Computed values

hexagonal SrMgZn<sub>4</sub> in P6/mmm by r2SCAN -> resistivity from phonons at 300 K (in the basal plane) 7.005 μΩ cm, resistivity from phonons at 300 K (along c) 97.10 μΩ cm, electron-phonon coupling constant λ 0.328, electrons' mean free path at 300 K 13.75 nm
hexagonal ScHf<sub>3</sub>Zr<sub>2</sub> in P-62m by r2SCAN -> resistivity from phonons at 300 K (in the basal plane) 40.01 μΩ cm, resistivity from phonons at 300 K (along c) 45.38 μΩ cm, electron-phonon coupling constant λ 0.310, electrons' mean free path at 300 K 5.304 nm
trigonal Pt<sub>3</sub>In<sub>2</sub>Cu in P-3m1, on the lattice of Pt3Ag2Cu by PBEsol -> resistivity from phonons at 300 K (in the basal plane) 9.757 μΩ cm, resistivity from phonons at 300 K (along c) 7.777 μΩ cm, electron-phonon coupling constant λ 0.336, electrons' mean free path at 300 K 11.37 nm
hexagonal NbAl in P6<sub>3</sub>/mmc by r2SCAN -> resistivity from phonons at 300 K (in the basal plane) 14.81 μΩ cm, resistivity from phonons at 300 K (along c) 28.83 μΩ cm, electron-phonon coupling constant λ 0.502, electrons' mean free path at 300 K 7.340 nm